We ran r2SCAN-L on a Pd dopant on a Zn site in kesterite-type copper zinc germanium sulfide (1/5 substitution) (remark: doubtful: it includes the strain energy of another functional's geometry) and found that its substitutional energy is 1.95 eV. We ran PBEsol on an Y dopant on a Sr site (next to 2 Mg and 5 Zn) in ordered SrMg0.25Zn0.75 (No. 25) (1/16 substitution) and found that its substitutional energy is 0.21 eV. When a Li dopant on a Mg site in Ir4MgSr2Ge3 (No. 115) (1/4 substitution) is calculated with PBEsol, the substitutional energy is 0.28 eV. We ran r2SCAN+SOC on a Ge dopant on a C site in GaTa2C MAX phase (1/8 substitution) (remark: doubtful: it includes the strain energy of another functional's geometry) and found that its substitutional energy is 4.99 eV. When a Zn dopant on an Al site (site 3 of 3) in Al5GaP6 (No. 115) (1/20 substitution) is calculated with PET-OMat-S (machine-learned potential), the substitutional energy is 1.11 eV. We ran BEEF-vdW on Ru substituting for Ir (site 1 of 2) in Sc2Ir3Rh3B4 (P2/m) (1 in 6) (remark: doubtful: it includes the strain energy of another functional's geometry) and found that its substitutional energy is 0.01 eV. When a Ge dopant on an As site in Ir4La2AsP3 (No. 115) (1/4 substitution) is calculated with AM05 (remark: doubtful: it includes the strain energy of another functional's geometry), the substitutional energy is 0.04 eV. When a Sr dopant on a K site in CuAgK2Te2 (No. 187) (1/8 substitution) is calculated with r2SCAN (remark: doubtful), the substitutional energy is 0.15 eV. We ran r2SCAN+rVV10 on Bi substituting for Hf in SnHfSe3 (P-1) (1 in 6) and found that its substitutional energy is 3.07 eV. We ran optB88-vdW on a Ta dopant on a Hf site (14-fold site) in Hf4O (No. 15) (1/24 substitution) (remark: doubtful: it includes the strain energy of another functional's geometry) and found that its substitutional energy is 0.81 eV. We ran r2SCAN on a Mg dopant on an In site (site 4 of 5) in GaIn5P2Sb4 (No. 25) (1/10 substitution) and found that its substitutional energy is 0.09 eV. We ran LDA on a Se dopant on a Ga site in Ga2S2Te (No. 109) (1/12 substitution) (remark: doubtful: it includes the strain energy of another functional's geometry) and found that its substitutional energy is 3.38 eV. When an I dopant on a S site (site 3 of 3) in SnAgLa3S7 (No. 173) (1/28 substitution) is calculated with r2SCAN, the substitutional energy is 1.91 eV. When an I dopant on a S site (site 4 of 4) in ZnCd5S6 (No. 146) (1/12 substitution) is calculated with HSE06 (remark: doubtful: it includes the strain energy of another functional's geometry), the substitutional energy is 1.75 eV. We ran r2SCAN+rVV10 on a Ge dopant on a Bi site in BiNiLaBaO6 (No. 8) (1/4 substitution) (remark: doubtful: the cells may be in different spin or electronic states, so their differences needn't come from the stated change) and found that its substitutional energy is -3.42 eV. We ran r2SCAN on a Hg dopant on a Ga site (5-fold site) in Ga4Au7Y3 (No. 2) (1/8 substitution) and found that its substitutional energy is 0.92 eV. We ran r2SCAN+SOC on a Ge dopant on a P site (site 3 of 3) in GaIn5P3As3 (No. 25) (1/6 substitution) (remark: doubtful: it includes the strain energy of another functional's geometry) and found that its substitutional energy is 1.46 eV. We ran vdW-DF3-opt1 on a Zn dopant on a Hf site in CdI2-type hafnium ditelluride (1/9 substitution) (remark: doubtful: it includes the strain energy of another functional's geometry) and found that its substitutional energy is 2.87 eV. When a Cd dopant on an Ag site (9-fold site) in MgAgSb (magnesium silver antimonide) (No. 120) (1/8 substitution) is calculated with r2SCAN-L (remark: doubtful: it includes the strain energy of another functional's geometry), the substitutional energy is 0.62 eV. We ran HSE06 on a Mo dopant on an Al site in rhombohedral lanthanum aluminate (No. 167) (1/8 substitution) (remark: doubtful: it includes the strain energy of another functional's geometry) and found that its substitutional energy is 4.59 eV. We ran PBEsol on O substituting for N (next to 2 In, 2 Sc and 2 Y) in YSc4In3N8 (C2/m) (1 in 16) and found that its substitutional energy is -2.59 eV. When a Se dopant on a S site (site 2 of 3) in SnPb3S4 (No. 31) (1/16 substitution) is calculated with r2SCAN, the substitutional energy is 0.09 eV. We ran SevenNet-l3i5 (machine-learned potential) on a Zn dopant on a Fe site in Ni2PdFeN (No. 123) (1/6 substitution) and found that its substitutional energy is -0.21 eV. We ran PBEsol on a P dopant on a Ru site in TiSi2-type Al2Ru (1/8 substitution) and found that its substitutional energy is 3.99 eV.